Simulation summary

1. amorphous In-Ga oxide (In:Ga = 1:2), O atom (neighbours Ga at 1.92 Å (which has 6 O), In at 2.08 Å (6 O), In at 2.13 Å (5 O); 3.02 Å from the defect) at interstitial H (charge -1; as H on metal; nearest metals In at 1.8 Å, Ga at 2.1 Å, Ga at 3.1 Å, Ga at 3.4 Å and Ga at 3.7 Å): LAK ΔSCF on r2SCAN geometries (remark: not checked against measurements; a learned potential made the glass; usually not the lowest form at this charge; without the cell's charged background, about 0.2 eV higher per unit of positive charge) ΔBE(O 1s) relative to the O mean in the defect-free film -1.33 eV
2. a-Al2O3/a-In3GaZn2O8 stack, O atom (bonded to 1 H at 0.98 Å, 1 Zn at 1.99 Å and 1 In at 2.15 Å; bonded to the added H; 1.5 Å into the amorphous In3GaZn2O8 from the interface) at an O vacancy with added 2 H (charge +4; 2.0 Å into the amorphous In3GaZn2O8 from the interface) in a stack: HSE06 ΔSCF (remark: atoms' shifts narrowly missed their lab check; one small model of the interface; includes a wider rearrangement of the stack; the passivant doesn't stay bonded at the defect) O 1s core-level shift (CLS) referenced to the same atom in the defect-free cell 2.70 eV
3. amorphous SiO2 sandwiched between Mo(110) electrodes with 1.8 additional O atoms/nm², O atom (bonded to 2 Si at 1.62 Å with an angle of 139°; 4.4 Å into the amorphous SiO2 from the electrode's outer plane) in a stack: PBEsol ΔSCF on r2SCAN geometries (remark: atoms' shifts narrowly missed their lab check; one small model of the interface; the stack has a lower, rebuilt form; the shift's zero is unsure by a few tenths of an eV) core-level shift (CLS) of O 1s from its mean binding energy in amorphous SiO2 between 3 and 5.5 Å from the metal 0.41 eV, initial-state term of ΔE_B(O 1s) relative to the mean E_B at 3–5.5 Å from the metal in the a-SiO2 0.23 eV, O 1s final-state shift vs. the mean BE in a-SiO2 at 3–5.5 Å from the metal 0.18 eV
4. HfZrO4 [Pc], (V_O + Mg_Hf) complex, polar orthorhombic phase, Hf and Zr in alternate (001) planes, charge 0, on the O site with 2 Hf at 2.04 to 2.13 Å and 1 Zr at 2.17 Å, atom: O with 2 Zr at 2.09 to 2.22 Å, 1 Mg at 2.12 Å and 1 Hf at 2.15 Å, 2.1 Å from the defect: r2SCAN ΔSCF (remark: such values missed their lab check) O 1s BE shift referenced to the same crystallographic site in the pristine host -0.44 eV, O 1s core-level shift with respect to the site-averaged pristine bulk value -0.22 eV, O 1s BE shift due to initial-state effects, relative to the same lattice site in the pristine bulk -0.51 eV, core-hole screening component of the oxygen 1s XPS chemical shift vs. the same crystallographic site in the defect-free crystal 0.07 eV